Q: What does B3LYP-D4/C-PCM give for the first transition state in the aqueous cleavage of the Si-C bond of SiF3-CH3 (a cluster model of a low-k organosilicate) by water (3 further explicit waters, in pure water, associative path; at this point: Si-O forms)?
A: The Si-C distance (bond to the leaving group) is 1.840 Å, the magnitude of the imaginary frequency is 90 cm-1, the Si-O distance (forming bond) is 2.179 Å and the angle between the forming bond and the bond to the leaving group is 85 degrees.

Task: estimate the r²SCAN result for the NiSi(010)/N/NiSi(010) sandwich (MnP-type NiSi, 3.5 N atoms per nm²) (listed from the bottom up, close-packed rows parallel) (remark: an idealized interface).
Answer: net Bader charge per area of the N -7.8 e/nm²